vacuum-separated ZrO2 (011) slab containing 12 cation planes and constructed from the non-centrosymmetric orthorhombic structure (space group Pca2_1), polar along c, both faces bare and identified by their as-cleaved polarity / r2SCAN+rVV10 (remark: not checked against measurements; the film left that phase as it relaxed, and what it became depends on the search) / mean d(M–O_3c) at the P⁺ surface: 2.16 Å / average q_Bader of O bound to 3 cations (P+ face): -1.32 e
vacuum-separated Hf0.5Zr0.5O2 (110) slab containing 8 cation planes and constructed from the non-centrosymmetric orthorhombic structure (space group Pca2_1), polar axis along c, alternating Hf and Zr planes, 5 H2O adsorbed per 37 Å² surface cell on each side / r2SCAN+rVV10 (remark: not checked against measurements) / average metal–oxygen bond distance for surface O bonded to 3 cations: 2.09 Å / mean net Bader charge of surface O coordinated to 3 metal atoms: -1.31 e / ⟨dM–OH⟩ for 1-coordinate surface OH: 2.12 Å / mean Bader charge qB of surface OH ligands bound to 1 metal centre: -0.69 e / mean d(M–OH) for surface OH bonded to 2 cations: 2.19 Å / average Bader charge of surface OH bonded to 2 cations: -0.70 e